Simulation summary

Task: estimate the r²SCAN result for Al<sub>3</sub>FeZr [Pnma, No. 62].
Answer: net magnetic moment 0.00 μB per atom

Task: estimate the r²SCAN result for EuCo9Si2 [I41/amd].
Answer: net magnetic moment 0.49 μB per atom

Q: What does r²SCAN give for TiInMnSe<sub>3</sub> [P2<sub>1</sub>/m, No. 11]?
A: The net magnetic moment is 0.00 μB per atom.

Task: estimate the r2SCAN+U result for BaMnB<sub>2</sub>O<sub>6</sub> [R-3, No. 148].
Answer: net magnetic moment 0.00 μB per atom

Task: estimate the r2SCAN+U result for MnSO<sub>4</sub>Cl [C2/c, No. 15].
Answer: net magnetic moment 0.00 μB per atom

Task: estimate the r²SCAN result for TiNbMn2 [P4/mmm].
Answer: net magnetic moment 0.15 μB per atom

Task: estimate the r2SCAN+U result for AgNi2CoF8 [Cmmm].
Answer: net magnetic moment 0.00 μB per atom

Q: What does r2SCAN+U give for Ni2PdNpO8 [Cmmm]?
A: The net magnetic moment is 0.42 μB per atom.